With HSE06-D3(BJ), we obtain for the band of the Si-O stretch of O bonded to Hf and Si (mixed with the symmetric Hf-O stretch of O bonded to Hf and Si; motion of the slab's own bonds; the higher in wavenumber of 2 such; one mode per cell) at the reacting site after the step (O)2HfCl2* + H2O → (O)2HfCl(OH)* + HCl (earlier: HfCl4 binds at O-H and loses Cl as HCl, then the grafted group loses Cl as HCl to another O-H) on a-SiO2 surface at a coverage of 4.1 OH/nm² (A_cell = 1.5 nm²) (remark: such values missed their lab check in r2SCAN+rVV10; one small patch, and a learned potential made the glass; the product may have lower forms) a wave number (harmonic) of 1135 cm-1.